Simulation summary

r²SCAN run on GaAs in F-43m, no. 216, C_Ga at the Ga core of the 90° Shockley partial dislocation, Burgers vector 1/6⟨112⟩, line along ⟨110⟩, glide plane (111), core structure: glide set, with the double-period reconstruction, one defect per 16.0 Å of line (remark: this method missed its lab check in Si; includes the potential of a charged line, which depends on the cell) finished: dislocation binding energy for a Fermi level 0.21 eV above the valence band maximum, positive if attractive = 1.23 eV, dislocation binding energy for a Fermi level 0.82 eV above the valence band maximum, positive if attractive = 1.23 eV
binary-encounter-Bethe (BEB) theory on Hartree-Fock orbitals with an ωB97M-V threshold run on gaseous La(CF3)2, name: bis(trifluoromethyl)lanthanum (remark: not checked against measurements; Hartree-Fock's electronic state may differ from DFT's) finished: total ionisation cross section σ_ion for 50 eV electrons = 11.4 Å², total ionisation cross section σ_ion for 70 eV electrons = 13.0 Å², total ionisation cross section σ_ion for 100 eV electrons = 13.6 Å², total ionisation cross section σ_ion for 200 eV electrons = 12.1 Å², total ionisation cross section σ_ion for 500 eV electrons = 7.83 Å², total ionisation cross section σ_ion for 1000 eV electrons = 4.96 Å²
r2SCAN+rVV10 run on SiO2 with an amorphous structure, reaction Si-O + H2S → Si-SH + H-O of one molecule with one Si-O bond, at the saddle point for breaking a typical 1.62 Å bond between the Si under attack (4 O neighbors) and the leaving O (2 Si neighbors, bond angle 128°) (remark: a learned potential made the glass) finished: imaginary frequency ωi of the unstable mode in an otherwise rigid glass = 356 cm-1, d(Si–O) between the attacked and leaving atoms = 1.83 angstrom, Si–S distance (attacked atom to the molecule's S) = 2.43 angstrom, S(molecule)–H(transferred) distance = 1.65 angstrom, r(leaving O···transferred H) = 1.15 angstrom
r2SCAN + harmonic transition-state theory run on TiSi2 in Cmcm, no. 63, fluorine interstitial migration, parallel to [001], where diffusion is fastest, HF and H2 partial pressures of 1 bar each, dilute-solution approximation, ignoring compound formation (remark: not checked against measurements) finished: log10 permeability in atoms/(m·s) at 100 °C = -30.4, log10 permeability in atoms/(m·s) at 400 °C = -9.0, log10 permeability in atoms/(m·s) at 800 °C = 0.9
harmonic transition-state theory on rev-vdW-DF2 run on elementary step *SiCH3 + *H → *CH4 + *Si on the Ni-terminated (100) surface of δ-phase Ni2Si (b < a < c setting) (remark: this method missed its lab check on barriers) finished: base-10 logarithm of the per-site forward rate constant in s⁻¹ at 200 °C and unit coverages = -8.4, base-10 logarithm of the per-site forward rate constant in s⁻¹ at 300 °C and unit coverages = -4.6, base-10 logarithm of the per-site forward rate constant in s⁻¹ at 400 °C and unit coverages = -2.0
r2SCAN+rVV10 run on GeO2 with an amorphous structure, reaction Ge-O + HF → Ge-F + H-O of one molecule with one Ge-O bond, at one 1.76 Å bond picked as typical, with the attacked Ge bonded to O at 1.75, O at 1.76, O at 1.77 and O at 1.77 Å, and the leaving O to 2 Ge at an angle of 126° to the bond (remark: not checked against measurements; a learned potential made the glass) finished: reactant complex energy with respect to the isolated molecule and the empty glass = -0.63 eV
LC-ωPBE-D3(BJ)/SMD//B3LYP-D4 run on aqueous-phase reaction of HF with the cyclic silicon nitride cluster Si(OH)2NH(SiH2NH)3 that breaks the Si–N bond of Si(OH)2-NH, associative pathway, 3 additional explicit waters, etchant concentration 1 mol/L (remark: this method missed its lab check) finished: Gibbs free energy of association of the separated reactants into the reactant complex at 25 °C = 27.0 kJ mol⁻¹, Gibbs free energy of the first transition state (Si-F bond formation) relative to the separated reactants at 25 °C = 46.1 kJ mol⁻¹, ΔG(INT1, adduct) at 25 °C relative to separated reactants = 3.6 kJ mol⁻¹, G_rel of intermediate 2 (adduct, 25 °C, reference: reactants at infinite separation) = 2.9 kJ mol⁻¹, Gibbs free energy of TS2 (Si–N bond cleavage) relative to the separated reactants at 25 °C = 13.9 kJ mol⁻¹, Gibbs energy ΔG of the post-reactive complex relative to the reactants at infinite separation (25 °C) = -28.0 kJ mol⁻¹
r2SCAN with a full core hole run on non-crystalline In–Ga–Zn oxide with [In]:[Ga]:[Zn] = 10:1:1, random O atom, defect-free (remark: such values missed their lab check; a learned potential made the glass) finished: 1-sigma spread of the intensity-weighted mean energy of the O K-edge absorption over 32 sites = 0.28 eV, intensity-weighted mean energy of the O K-edge absorption from 528 to 548 eV, averaged over the 3 sites bonded to 2 indium and 1 gallium atoms, with 1 eV broadening and calibration to the measured peak of ZnO = 538.28 eV, centre of gravity of the oxygen K-edge absorption spectrum over 528–548 eV, with 1 eV broadening and calibration to the measured peak of ZnO, averaged across the 9 sites with 3 In as bonded neighbours = 538.19 eV, intensity-weighted mean energy of the O K-edge absorption from 528 to 548 eV, averaged over the 5 sites bonded to 3 indium and 1 gallium atoms, with 1 eV broadening and calibration to the measured peak of ZnO = 538.48 eV, intensity-weighted mean energy of the O K-edge absorption from 528 to 548 eV, averaged over the 4 sites bonded to 3 indium and 1 zinc atoms, with 1 eV broadening and calibration to the measured peak of ZnO = 538.23 eV, centre of gravity of the oxygen K-edge absorption spectrum over 528–548 eV, with 1 eV broadening and calibration to the measured peak of ZnO, averaged across the 8 sites with 4 In as bonded neighbours = 538.26 eV